Within r2SCAN+D3(BJ), FeMgSe in P-3m1 is found to have an electronic density of states near the Fermi level (within about 0.2 eV) of 0.405 states/eV per atom, a spin polarisation in the vicinity of the Fermi level of -22.57 % and a largest atomic spin magnetic moment of 2.744 Bohr magnetons.
AlCuCoRu in P4mm, no. 99 (shear strain of +6.75% between the [001] and [110] directions) was studied in rMS-RPBEl, where its electronic density of states near the Fermi level (within about 0.2 eV) equals 0.901 states/eV per atom, its mean Fermi speed equals 2.854 10⁵ m/s, its spin polarisation in the vicinity of the Fermi level equals -45.48 % and its largest atomic spin magnetic moment equals 1.234 Bohr magnetons.
Within r2SCAN, AlVTi5C3 in R3m, no. 160 (+0.5% uniaxial deformation along [0001]) is found to have an electronic density of states near the Fermi level (within about 0.2 eV) of 0.507 states/eV per atom, a spin polarisation in the vicinity of the Fermi level of 46.82 % and a largest atomic spin magnetic moment of 1.321 Bohr magnetons.
Within HSE06, InAgSeTe in R3m, no. 160 (-1.2% (0001) biaxial strain) is found to have an electronic density of states near the Fermi level (within about 0.2 eV) of 0.164 states/eV per atom and a mean Fermi speed of 4.005 10⁵ m/s.
Within LAK, TiAgSi2 in P4/nmm (on the lattice of HfAgSi2) is found to have an electronic density of states near the Fermi level (within about 0.2 eV) of 0.495 states/eV per atom.
Co6MoNb in P4/mmm, no. 123 was studied in PBEsol, where its electronic density of states near the Fermi level (within about 0.2 eV) equals 1.033 states/eV per atom, its spin polarisation in the vicinity of the Fermi level equals -14.84 %, its Hill shear modulus equals 121.8 GPa, its aggregate Young's modulus Y (VRH) equals 315.1 GPa, its elastic stiffness c11 equals 355.4 GPa and its elastic stiffness c12 equals 209.9 GPa.
In8Ag in I4/mmm, no. 139 (under 2 GPa pressure) was studied in SCAN, where its electronic density of states near the Fermi level (within about 0.2 eV) equals 0.401 states/eV per atom.
Within r2SCAN, Pt3Sc2Ca in P4/mmm, no. 123 (+3% uniaxial deformation along [001]) is found to have an electronic density of states near the Fermi level (within about 0.2 eV) of 0.506 states/eV per atom, a strain energy per atom of 4.622 meV/atom and a uniaxial stress (+ tensile, − compressive) of 2.994 GPa.
Al2Ru3Si in Cmmm, no. 65 (+1.5% (100) biaxial strain) was studied in PBEsol, where its electronic density of states near the Fermi level (within about 0.2 eV) equals 0.601 states/eV per atom, its strain energy per atom equals 7.388 meV/atom and its average in-plane stress (σxx + σyy)/2 (tensile > 0) equals 6.315 GPa.
Within TM, Pt3Rh2 in R-3m, no. 166 is found to have an electronic density of states near the Fermi level (within about 0.2 eV) of 1.642 states/eV per atom.
ZnTiLa2As2O2 in P-4m2, no. 115 (+0.75% uniaxial deformation along [100]) was studied in r2SCAN, where its electronic density of states near the Fermi level (within about 0.2 eV) equals 0.488 states/eV per atom, its strain energy per atom equals 0.462 meV/atom and its uniaxial stress (+ tensile, − compressive) equals 0.979 GPa.
In5RhSc in P4/mmm, no. 123 was studied in LDA, where its electronic density of states near the Fermi level (within about 0.2 eV) equals 0.310 states/eV per atom.